Computed values

hexagonal LuYO3 (space group P6_3/mmc) by r²SCAN -> calculated smallest direct gap 3.567 eV
trigonal SnSi2Ge3 (space group P3m1), +0.5% axial strain in the [0001] direction by LDA -> lowest optical phonon at the zone centre (negative if imaginary) 49.72 cm⁻¹
orthorhombic GaAlPSb (space group Pmm2) by GW (G₀W₀@PBE) (remark: doubtful: the step to a band edge, which was taken from another method's bands, may not hold here) -> calculated smallest direct gap 1.023 eV
HfNI, 2D slab, isotropic in-plane strain of -1% by PET-OMat-S+D3(BJ) (machine-learned potential) (remark: without LO-TO splitting) -> highest zone-center phonon 631 cm⁻¹